{"compound": "SnCdCs2 (001)", "space_group": "P4_2/m", "method": "r2SCAN+rVV10", "valence band maximum below the vacuum level [eV]": 1.72}
{"compound": "GaZn2O2N (010)", "space_group": "Cmc2_1", "method": "DFT (r2SCAN)", "valence band maximum below the vacuum level [eV]": 5.83}
{"compound": "Se8S (001)", "space_group": "P2/c", "method": "r2SCAN+rVV10", "valence band maximum below the vacuum level [eV]": 5.36}
{"compound": "Fe2BiGdO6 (010)", "space_group": "Pm", "method": "DFT (r2SCAN)", "valence band maximum below the vacuum level [eV]": 4.80}